formula, space group, method, remark, mixing enthalpy with respect to P4mm BaCa2PSb and P4mm BaCa2PAs [meV per atom]
Ba2Ca4P2SbAs, "I4mm, no. 107", HSE, doubtful: it includes the strain energy of another functional's geometry, 1.024